hydroxylated α-cristobalite SiO₂(101) (single silanols, 4.9 OH/nm²), O atom (bonded to C and Nb; one of 5 alike) of intact adsorbed Nb(OEt)5, surface concentration Γ = 0.61 nm⁻²
functional: r²SCAN+rVV10
bond length O-C: 1.40 Å
bond length O-Nb: 1.91 Å
height above the adsorbate-free surface's top heavy atom: 2.6 Å

non-crystalline HfO₂ carrying 6.7 OH per nm² of surface, O atom (bonded to C and Si, and to Hf of the surface; one of 2 alike) of intact adsorbed Si(OEt)4, surface concentration Γ = 0.84 nm⁻²
functional: r²SCAN+rVV10
remark: one small patch, and a learned potential made the glass; a bond of the surface opens
bond length O-C: 1.45 Å
bond length O-Si: 1.72 Å
bond length O-Hf (to the surface): 2.33 Å
height above the adsorbate-free surface's top heavy atom: -0.3 Å